* tetragonal ordered Ga$_{0.5}$Al$_{0.5}$Sb (P$\bar{4}$m2), interstitial H, chemically ordered alloy: HSE06 closest hydrogen–antimony distance, charge state +1 1.76 Å, closest hydrogen–aluminum distance, charge state -1 1.83 Å